First-principles data

formula & space group & theory & result \\
\hline
tetragonal YHfSn & P4/nmm, #129 & PBEsol & mean surface energy of the equilibrium shape 1.19 J/m²; share of the equilibrium shape on its main form of face 39 %; flatness of the equilibrium shape 1.7; elongation of the equilibrium shape 1; sphericity of the equilibrium shape 0.88; formation energy of a 5 nm particle -0.348 eV per atom \\
hexagonal Nb₄AlC₂ & P6₃/mmc, #194 & r²SCAN & mean surface energy of the equilibrium shape 2.40 J/m²; share of the equilibrium shape on its main form of face 43 %; flatness of the equilibrium shape 1; elongation of the equilibrium shape 1.01; sphericity of the equilibrium shape 0.95; formation energy of a 5 nm particle -0.265 eV per atom \\
trigonal FeCo₄Al & P3m1, #156 & r²SCAN & mean surface energy of the equilibrium shape 2.415 J/m²; flatness of the equilibrium shape 1.01; elongation of the equilibrium shape 1; sphericity of the equilibrium shape 0.95; formation energy of a 5 nm particle -0.009 eV per atom \\
orthorhombic YCuIn₂ & Cmcm, #63 & r²SCAN+rVV10 & mean surface energy of the equilibrium shape 1.142 J/m²; share of the equilibrium shape on its main form of face 23 %; flatness of the equilibrium shape 1.09; elongation of the equilibrium shape 1.1; sphericity of the equilibrium shape 0.95; formation energy of a 5 nm particle -0.262 eV per atom \\
hexagonal Sc₂BiTe & P6₃/mmc, #194 & r²SCAN+rVV10 & mean surface energy of the equilibrium shape 0.873 J/m²; share of the equilibrium shape on its main form of face 42 %; flatness of the equilibrium shape 1; elongation of the equilibrium shape 1.17; sphericity of the equilibrium shape 0.95; formation energy of a 5 nm particle -0.937 eV per atom \\
LiHf3As4 & Pm-3m & r²SCAN & mean surface energy of the equilibrium shape 0.73 J/m²; share of the equilibrium shape on its main form of face 78.4 %; flatness of the equilibrium shape 1; elongation of the equilibrium shape 1; formation energy of a 5 nm particle -0.887 eV per atom \\
KCuTiTe3 & Cmcm & r²SCAN+rVV10 & mean surface energy of the equilibrium shape 0.411 J/m²; share of the equilibrium shape on its main form of face 32 %; flatness of the equilibrium shape 1.11; elongation of the equilibrium shape 1.12; sphericity of the equilibrium shape 0.93; formation energy of a 5 nm particle -0.700 eV per atom \\
MoMn3Ni12 & Im-3m & r²SCAN & mean surface energy of the equilibrium shape 2.40 J/m²; flatness of the equilibrium shape 1; elongation of the equilibrium shape 1; sphericity of the equilibrium shape 0.96; formation energy of a 5 nm particle 0.062 eV per atom \\